Simulation summary

ScTe (P4/nmm), (110) surface, 5.6 Å film by r2SCAN+SOC → electronic density of states near the Fermi level (within about 0.2 eV) 0.655 states/eV per atom
CoNi3Cu2 (P3m1), (11-20) surface, 7.4 Å film by BEEF-vdW → electronic density of states near the Fermi level (within about 0.2 eV) 1.051 states/eV per atom, spin polarization near EF -64.94 %, maximum local spin moment 1.906 μB
Li2BaCd2Ge2 (#166), (10-11) slab, 11.7 Å thick film by PBEsol → electronic density of states near the Fermi level (within about 0.2 eV) 0.249 states/eV per atom
Ti2MoAu (#225) by HSE06 → electronic density of states near the Fermi level (within about 0.2 eV) 0.767 states/eV per atom, average Fermi velocity 3.758 10⁵ m/s
Ag2Sn (#139), (100) slab, 7.3 Å thick film by PBEsol+D3 → electronic density of states near the Fermi level (within about 0.2 eV) 0.400 states/eV per atom
V2AuS4 (#44), (110) slab, 15.3 Å thick film by r2SCAN+SOC → electronic density of states near the Fermi level (within about 0.2 eV) 0.321 states/eV per atom
Mn3Si (#59) by PBEsol (remark: doubtful) → electronic density of states near the Fermi level (within about 0.2 eV) 0.937 states/eV per atom, spin polarization near EF -3.05 %, maximum local spin moment 1.816 μB; vs experiment: Mn3Si (DO3, Fm-3m): ordered moment = 0.19 μB (for Mn, A,C site)
RhNiAl2 (Fm-3m), (110) surface, 16.6 Å film by HSE06 → electronic density of states near the Fermi level (within about 0.2 eV) 0.397 states/eV per atom
Au2ZnGa2 (P-3m1) by r2SCAN → electronic density of states near the Fermi level (within about 0.2 eV) 0.265 states/eV per atom
TaNi7As2 (#139), (100) slab, 7.3 Å thick film by PBEsol → electronic density of states near the Fermi level (within about 0.2 eV) 0.643 states/eV per atom
RuRhCoAl (#156) by r2SCAN → electronic density of states near the Fermi level (within about 0.2 eV) 0.579 states/eV per atom, average Fermi velocity 4.224 10⁵ m/s, spin polarization near EF -18.61 %, maximum local spin moment 2.130 μB
Ni2SnSb, (010) thin film, thickness t ≈ 10 Å (ordered-cell indices), In substitution at the outermost Sn sites by r2SCAN → electronic density of states near the Fermi level (within about 0.2 eV) 0.461 states/eV per atom